Compound & Space group & System & Method & Magnetic moment [μB/atom] \\
\hline
ZrMo3Fe3Sn6 & Cmm2 & - & PBE & 0.6 \\
CrAgP$_{2}$Se$_{6}$ & - & two-dimensional crystal, +3.6% uniaxial strain in its plane, at right angles to a shortest lattice vector & r2SCAN & 0.3 \\
Cd2AsVO6 & Cmc21 & - & r2SCAN & 0.0 \\
Cu$_{2}$Ni$_{2}$N & P4/mmm, tetragonal & - & HSE06 & 0.2 \\